DFT results

With HSE06+SOC, we obtain for monoclinic NbSeBr3 [#13] an undoped electrical conductivity over relaxation time along the best-conducting direction at 900 K of 0.00030 ×10¹⁸ per Ω m s, an electrical conductivity divided by relaxation time (undoped, second-best conducting axis, 900 K) of 0.00015 ×10¹⁸ per Ω m s and a σ3/τ (undoped, 900 K) of 4.7e-05 ×10¹⁸ per Ω m s.
Calculations on Ba2ZnBiAs [P21/m] with r2SCAN+SOC (remark: The undoped crystal's own electrons and holes change the coefficient by 10 μV/K or more up to 10¹⁸ per cm³ at 600 K and up to 10¹⁹ at 900 K, and the second set's often at heavier doping and lower temperature too. Those values hang on the gap, and on giving electrons and holes the same relaxation time. r2SCAN usually makes a gap too narrow. HSE06 gives these bands a gap of 0.57 eV) yield an undoped electrical conductivity over relaxation time along the best-conducting direction at 300 K of 0.0032 ×10¹⁸ per Ω m s, an undoped electrical conductivity over relaxation time along the best-conducting direction at 600 K of 0.38 ×10¹⁸ per Ω m s, an undoped electrical conductivity over relaxation time along the best-conducting direction at 900 K of 2.3 ×10¹⁸ per Ω m s, an electrical conductivity divided by relaxation time (undoped, second-best conducting axis, 300 K) of 0.00071 ×10¹⁸ per Ω m s, an electrical conductivity divided by relaxation time (undoped, second-best conducting axis, 600 K) of 0.084 ×10¹⁸ per Ω m s and an electrical conductivity divided by relaxation time (undoped, second-best conducting axis, 900 K) of 0.50 ×10¹⁸ per Ω m s.